Simulation summary

With G0W0@ωB97X-D3(BJ)//ωB97X-D3(BJ), we obtain for gaseous BMe2(OCH2CF3) (name: dimethyl(2,2,2-trifluoroethoxy)borane) (remark: not checked against measurements) a binding energy of occupied level 17, counted from the highest, with levels of like energy grouped of 20.4 eV, a binding energy of occupied level 18, counted from the highest, with levels of like energy grouped of 22.4 eV, a binding energy of occupied level 19, counted from the highest, with levels of like energy grouped of 22.6 eV, a binding energy of occupied level 20, counted from the highest, with levels of like energy grouped of 23.2 eV, a binding energy of occupied level 21, counted from the highest, with levels of like energy grouped of 25.3 eV and a binding energy of occupied level 22, counted from the highest, with levels of like energy grouped of 32.5 eV.